First-principles data

1. the aqueous cleavage of the Si-O bond of Si(OH)2F-OSi(OH)3 (a cluster model of SiO2) by HCl, 3 further explicit waters, etchant at 1 mol/L, its parts already together, an alternative to the lowest path found, associative path: PBE0-D3(BJ)/SMD//B3LYP-D4 (remark: this method missed its lab check) Gibbs free energy of activation ΔG‡ at 25 °C for the greatest climb from the reactants or any previously reached minimum 96.6 kJ/mol
2. the reaction RuCp2(g) + 20 O3(g) → Ru(s) + 10 CO2(g) + 5 H2(g) + 20 O2(g): optB88-vdW//rev-vdW-DF2 (remark: this method missed its lab check, putting depositions too far uphill) reaction energy from total electronic energies -68.24 eV, Gibbs free energy of reaction at 200 °C and 1 bar partial pressure of each gas -77.91 eV, Gibbs free energy of reaction at 300 °C and 1 bar partial pressure of each gas -79.83 eV, Gibbs free energy of reaction at 400 °C and 1 bar partial pressure of each gas -81.72 eV
3. elementary step Al(C2H5)2(CH3)* + * → Al(C2H5)2* + CH3* on Al-terminated Al3Ti(110): r2SCAN+rVV10//rev-vdW-DF2 (remark: this method puts whole depositions too far uphill) reaction energy relative to isolated adsorbed species, without coadsorbate interactions 0.02 eV
4. HfCl4 adsorbed on Si(110), with one H on each top Si atom, coverage 0.80 per nm², intact: ωB97M-V//r2SCAN+rVV10 (remark: not checked against measurements) adsorption energy, defined as E(adsorbate/surface) − E(surface) − E(free adsorbate) -0.46 eV